{"compound": "La2Pd4Sb3As", "space_group": "P-4m2", "system": "neutral Pd-on-Sb antisite (5-fold site), 30-atom cell", "method": "r2SCAN", "mean density of states in a window of roughly ±0.4 eV centred on E_F [states/eV per atom]": 0.452}
{"compound": "tetragonal Y₃Ru₂Ni", "space_group": "No. 123", "method": "LDA", "mean density of states in a window of roughly ±0.4 eV centred on E_F [states/eV per atom]": 0.579}
{"compound": "monoclinic BaAu₁₂", "space_group": "No. 12", "method": "TM", "mean density of states in a window of roughly ±0.4 eV centred on E_F [states/eV per atom]": 0.255}
{"compound": "SnCo3Ge2", "space_group": "P6/mmm", "system": "neutral Co-on-Sn antisite, 36-atom cell", "method": "optB86b-vdW", "mean density of states in a window of roughly ±0.4 eV centred on E_F [states/eV per atom]": 0.686, "near-E_F spin polarization [%]": -8.34, "net μ_spin per cell [μ_B]": 4.054, "highest spin magnetic moment among all atomic sites [μ_B]": 2.149}
{"compound": "CdI2-type ZrTe₂", "method": "BEEF-vdW", "remark": "doubtful", "mean density of states in a window of roughly ±0.4 eV centred on E_F [states/eV per atom]": 0.308}
{"compound": "rhombohedral Hf₂CSn", "space_group": "No. 166", "system": "neutral missing C atom, 28-site supercell", "method": "MS-PBEl", "remark": "doubtful: the average over energy may be far from the value at the Fermi level itself, and can even change the other way", "mean density of states in a window of roughly ±0.4 eV centred on E_F [states/eV per atom]": 0.454}
{"compound": "filled β-Mn-type Mo₃Ni₂N", "system": "neutral missing Mo atom, 24-site supercell", "method": "HISS", "mean density of states in a window of roughly ±0.4 eV centred on E_F [states/eV per atom]": 0.486}
{"compound": "tetragonal YZr₂Pt₉", "space_group": "No. 123", "method": "HSE06", "mean density of states in a window of roughly ±0.4 eV centred on E_F [states/eV per atom]": 0.282}